Calculated properties

Ag1 Nb1 in P4/nmm by DFT-r2SCAN => calculated density 9.30 g/cc, ΔE vs. competing phases 258 meV/atom, cohesion energy 4.39 eV/atom, electronic density of states at the Fermi level N(EF) 0.76 per eV per atom
F6 Li1 Ni2 in R3 by r2SCAN+U (remark: the magnetic order is undecided) => maximum local magnetic moment 1.46 μ_B, saturation magnetic polarisation Js 0.36 T, magnitude of the spin polarization at the Fermi level 100 %, ferromagnetic stabilization energy relative to the lowest competing magnetic order 3 meV per magnetic atom